Simulation summary

Task: estimate the transition-state theory with Eckart tunneling on PBE0-D3(BJ)//ωB97X-D3(BJ) result for the gas-phase ligand exchange Ru(acac)2(CO)2 + SiH(CH3)3 → RuH(acac)(CO)2 + Si(CH3)3(OC(CH3)(CHC(CH3)(O))) (acac: acetylacetonate) (remark: not checked against measurements; part of the path wasn't followed, so the barrier may be higher).
Answer: log10 of the high-pressure-limit rate constant (cm³ molecule⁻¹ s⁻¹) at 100 °C -26.0, log10 of the high-pressure-limit rate constant (cm³ molecule⁻¹ s⁻¹) at 200 °C -23.8, log10 of the high-pressure-limit rate constant (cm³ molecule⁻¹ s⁻¹) at 300 °C -22.4 and log10 of the high-pressure-limit rate constant (cm³ molecule⁻¹ s⁻¹) at 400 °C -21.3

Task: estimate the transition-state theory with Eckart tunneling on ωB97M-V//ωB97X-D3(BJ) result for the insertion reaction Sn(CH$_3$)$_4$ + SiCl$_2$ → Sn(SiCl$_2$CH$_3$)(CH$_3$)$_3$ in the gas phase (remark: this method missed its lab check on rates; may be far slower at low pressure).
Answer: log10 of the high-pressure-limit rate constant (cm³ molecule⁻¹ s⁻¹) at 100 °C -22.7, log10 of the high-pressure-limit rate constant (cm³ molecule⁻¹ s⁻¹) at 200 °C -21.0, log10 of the high-pressure-limit rate constant (cm³ molecule⁻¹ s⁻¹) at 300 °C -19.8 and log10 of the high-pressure-limit rate constant (cm³ molecule⁻¹ s⁻¹) at 400 °C -19.0

Task: estimate the transition-state theory with Eckart tunneling on r²SCAN-D4//ωB97X-D3(BJ) result for the gas-phase formation of SiCl$_2$(OCH$_3$)$_2$ and HCl from SiCl$_3$OCH$_3$ and CH$_3$OH by protonolysis (remark: the same calculation in ωB97M-V missed its lab check on rates).
Answer: log10 of the high-pressure-limit rate constant (cm³ molecule⁻¹ s⁻¹) at 100 °C -22.9, log10 of the high-pressure-limit rate constant (cm³ molecule⁻¹ s⁻¹) at 200 °C -21.2, log10 of the high-pressure-limit rate constant (cm³ molecule⁻¹ s⁻¹) at 300 °C -20.1 and log10 of the high-pressure-limit rate constant (cm³ molecule⁻¹ s⁻¹) at 400 °C -19.3

Q: What does transition-state theory with Eckart tunneling on ωB97M-V//ωB97X-D3(BJ) give for the gas-phase formation of AlH$_3$ and C$_2$H$_6$ from AlH$_2$(C$_2$H$_5$) and H$_2$ by protonolysis (remark: this method missed its lab check on rates)?
A: The log10 of the high-pressure-limit rate constant (cm³ molecule⁻¹ s⁻¹) at 100 °C is -26.4, the log10 of the high-pressure-limit rate constant (cm³ molecule⁻¹ s⁻¹) at 200 °C is -23.5, the log10 of the high-pressure-limit rate constant (cm³ molecule⁻¹ s⁻¹) at 300 °C is -21.6 and the log10 of the high-pressure-limit rate constant (cm³ molecule⁻¹ s⁻¹) at 400 °C is -20.2.

Q: What does transition-state theory with Eckart tunneling on ωB97M-V//ωB97X-D3(BJ) give for the reaction MoO$_2$F$_2$ + (CH$_3$)$_3$CNH$_2$ → MoO$_2$((CH$_3$)$_3$CNH)F + HF in the gas phase (remark: this method missed its lab check on rates)?
A: The log10 of the high-pressure-limit rate constant (cm³ molecule⁻¹ s⁻¹) at 100 °C is -18.6, the log10 of the high-pressure-limit rate constant (cm³ molecule⁻¹ s⁻¹) at 200 °C is -17.9, the log10 of the high-pressure-limit rate constant (cm³ molecule⁻¹ s⁻¹) at 300 °C is -17.5 and the log10 of the high-pressure-limit rate constant (cm³ molecule⁻¹ s⁻¹) at 400 °C is -17.1.

Task: estimate the transition-state theory with Eckart tunneling on r²SCAN-D4//ωB97X-D3(BJ) result for the gas-phase ligand exchange MoO2(acac)2 + BCl3 → MoO2(acac)Cl + BCl2OC(CH3)(CHC(CH3)(O)) (acac: acetylacetonate) (remark: not checked against measurements; part of the path wasn't followed, so the barrier may be higher).
Answer: log10 of the high-pressure-limit rate constant (cm³ molecule⁻¹ s⁻¹) at 100 °C -20.5, log10 of the high-pressure-limit rate constant (cm³ molecule⁻¹ s⁻¹) at 200 °C -19.4, log10 of the high-pressure-limit rate constant (cm³ molecule⁻¹ s⁻¹) at 300 °C -18.7 and log10 of the high-pressure-limit rate constant (cm³ molecule⁻¹ s⁻¹) at 400 °C -18.2

Q: What does transition-state theory with Eckart tunneling on r²SCAN-D4//ωB97X-D3(BJ) (ωB97X-V for some structures) give for the gas-phase ligand exchange MoF5 + SiH2Cl2 → MoHF4 + SiHCl2F (remark: not checked against measurements)?
A: The log10 of the high-pressure-limit rate constant (cm³ molecule⁻¹ s⁻¹) at 100 °C is -19.8, the log10 of the high-pressure-limit rate constant (cm³ molecule⁻¹ s⁻¹) at 200 °C is -18.9, the log10 of the high-pressure-limit rate constant (cm³ molecule⁻¹ s⁻¹) at 300 °C is -18.2 and the log10 of the high-pressure-limit rate constant (cm³ molecule⁻¹ s⁻¹) at 400 °C is -17.7.

Q: What does transition-state theory with Eckart tunneling on PBE0-D3(BJ)//ωB97X-D3(BJ) give for the gas-phase protolysis Ti(N(CH3)2)2Cl2 + HCl → Ti(N(CH3)2)Cl3 + HN(CH3)2 (remark: the same calculation in ωB97M-V missed its lab check on rates; overstated, as the saddle lies below the reactants)?
A: The log10 of the high-pressure-limit rate constant (cm³ molecule⁻¹ s⁻¹) at 100 °C is -10.8, the log10 of the high-pressure-limit rate constant (cm³ molecule⁻¹ s⁻¹) at 200 °C is -11.3, the log10 of the high-pressure-limit rate constant (cm³ molecule⁻¹ s⁻¹) at 300 °C is -11.7 and the log10 of the high-pressure-limit rate constant (cm³ molecule⁻¹ s⁻¹) at 400 °C is -11.9.

Task: estimate the transition-state theory with Eckart tunneling on ωB97M-V//ωB97X-D3(BJ) result for the oxidative addition reaction PtCl2(CO)2 + H2S → PtH(SH)Cl2(CO)2 in the gas phase (remark: this method missed its lab check on rates; may be far slower at low pressure).
Answer: log10 of the high-pressure-limit rate constant (cm³ molecule⁻¹ s⁻¹) at 100 °C -35.9, log10 of the high-pressure-limit rate constant (cm³ molecule⁻¹ s⁻¹) at 200 °C -31.1, log10 of the high-pressure-limit rate constant (cm³ molecule⁻¹ s⁻¹) at 300 °C -28.0 and log10 of the high-pressure-limit rate constant (cm³ molecule⁻¹ s⁻¹) at 400 °C -25.8

Task: estimate the transition-state theory with Eckart tunneling on PW6B95-D3(BJ)//ωB97X-D3(BJ) result for the gas-phase formation of WOBrF$_3$ and HF from WOF$_4$ and HBr by protonolysis (remark: the same calculation in ωB97M-V missed its lab check on rates).
Answer: log10 of the high-pressure-limit rate constant (cm³ molecule⁻¹ s⁻¹) at 100 °C -20.4, log10 of the high-pressure-limit rate constant (cm³ molecule⁻¹ s⁻¹) at 200 °C -18.9, log10 of the high-pressure-limit rate constant (cm³ molecule⁻¹ s⁻¹) at 300 °C -17.8 and log10 of the high-pressure-limit rate constant (cm³ molecule⁻¹ s⁻¹) at 400 °C -17.1

Task: estimate the transition-state theory with Eckart tunneling on r²SCAN-D4//ωB97X-D3(BJ) result for the gas-phase abstraction Rh(MeCp)(chd) + F → Rh(cyclo[C(CH2)CHCHCHCH])(chd) + HF (chd: 1,3-cyclohexadiene) (remark: not checked against measurements; in ωB97M-V at 300 °C it's limited by collisions, so only an upper bound; overstated, as the saddle lies below the reactants).
Answer: log10 of the high-pressure-limit rate constant (cm³ molecule⁻¹ s⁻¹) at 100 °C -9.3, log10 of the high-pressure-limit rate constant (cm³ molecule⁻¹ s⁻¹) at 200 °C -9.2, log10 of the high-pressure-limit rate constant (cm³ molecule⁻¹ s⁻¹) at 300 °C -9.2 and log10 of the high-pressure-limit rate constant (cm³ molecule⁻¹ s⁻¹) at 400 °C -9.2

Task: estimate the transition-state theory with Eckart tunneling on r²SCAN-D4//ωB97X-D3(BJ) result for the gas-phase ligand exchange W(CH3)6 + SiH2Cl2 → W(CH3)5Cl + SiH2ClCH3 (remark: not checked against measurements).
Answer: log10 of the high-pressure-limit rate constant (cm³ molecule⁻¹ s⁻¹) at 100 °C -35.6, log10 of the high-pressure-limit rate constant (cm³ molecule⁻¹ s⁻¹) at 200 °C -31.5, log10 of the high-pressure-limit rate constant (cm³ molecule⁻¹ s⁻¹) at 300 °C -28.9 and log10 of the high-pressure-limit rate constant (cm³ molecule⁻¹ s⁻¹) at 400 °C -26.9

Q: What does transition-state theory with Eckart tunneling on PBE0-D3(BJ)//ωB97X-D3(BJ) give for the gas-phase oxygen transfer Rh(C2H4)2(acac) + N2O → RhO(C2H4)2(acac) + N2 (acac: acetylacetonate) (remark: the same calculation in ωB97M-V missed its lab check on rates; needs a change of spin, so may be far slower; a far lower saddle may exist)?
A: The decadic logarithm of the infinite-pressure rate coefficient in cm³ s⁻¹ molecule⁻¹ for the triplet route at 100 °C is -39.2, the decadic logarithm of the infinite-pressure rate coefficient in cm³ s⁻¹ molecule⁻¹ for the triplet route at 200 °C is -33.6, the decadic logarithm of the infinite-pressure rate coefficient in cm³ s⁻¹ molecule⁻¹ for the triplet route at 300 °C is -29.8 and the decadic logarithm of the infinite-pressure rate coefficient in cm³ s⁻¹ molecule⁻¹ for the triplet route at 400 °C is -27.1.

Q: What does transition-state theory with Eckart tunneling on PW6B95-D3(BJ)//ωB97X-D3(BJ) give for the gas-phase protolysis SiH(N(CH3)2)3 + HBr → SiBr(N(CH3)2)3 + H2 (remark: the same calculation in ωB97M-V missed its lab check on rates)?
A: The log10 of the high-pressure-limit rate constant (cm³ molecule⁻¹ s⁻¹) at 100 °C is -25.9, the log10 of the high-pressure-limit rate constant (cm³ molecule⁻¹ s⁻¹) at 200 °C is -23.2, the log10 of the high-pressure-limit rate constant (cm³ molecule⁻¹ s⁻¹) at 300 °C is -21.4 and the log10 of the high-pressure-limit rate constant (cm³ molecule⁻¹ s⁻¹) at 400 °C is -20.1.

Q: What does transition-state theory with Eckart tunneling on PBE0-D3(BJ)//ωB97X-D3(BJ) give for the gas-phase ligand exchange In(CH3)3 + GeH4 → InH(CH3)2 + GeH3CH3 (remark: not checked against measurements)?
A: The log10 of the high-pressure-limit rate constant (cm³ molecule⁻¹ s⁻¹) at 100 °C is -33.0, the log10 of the high-pressure-limit rate constant (cm³ molecule⁻¹ s⁻¹) at 200 °C is -28.9, the log10 of the high-pressure-limit rate constant (cm³ molecule⁻¹ s⁻¹) at 300 °C is -26.3 and the log10 of the high-pressure-limit rate constant (cm³ molecule⁻¹ s⁻¹) at 400 °C is -24.3.

Q: What does transition-state theory with Eckart tunneling on r²SCAN-D4//ωB97X-D3(BJ) give for the gas-phase oxidative addition of CH$_4$ to Rh(Me-amd)(CO)$_2$ to give RhH(Me-amd)(CH$_3$)(CO)$_2$ (Me-amd: N,N'-dimethylacetamidinate) (remark: the same calculation in ωB97M-V missed its lab check on rates; may be far slower at low pressure)?
A: The log10 of the high-pressure-limit rate constant (cm³ molecule⁻¹ s⁻¹) at 100 °C is -33.7, the log10 of the high-pressure-limit rate constant (cm³ molecule⁻¹ s⁻¹) at 200 °C is -29.3, the log10 of the high-pressure-limit rate constant (cm³ molecule⁻¹ s⁻¹) at 300 °C is -26.3 and the log10 of the high-pressure-limit rate constant (cm³ molecule⁻¹ s⁻¹) at 400 °C is -24.2.